First-principles data

[LAK on r2SCAN geometries] reduced-density amorphous InGaZnO4 (ρ = 5.24 g cm⁻³), In atom (bonded to 5 O; 3.78 Å from the defect) at interstitial H (charge -1; as a hydroxyl; nearest metals Zn at 2.3 Å, Zn at 2.6 Å, In at 2.9 Å, In at 3.0 Å and In at 3.3 Å) (remark: such values missed their lab check, which had only other elements; a learned potential made the glass; metals trap two of the electrons, and in HSE06 such forms are almost never as stable as charge +1): quadrupole coupling C_Q of ¹¹⁵In = -345 MHz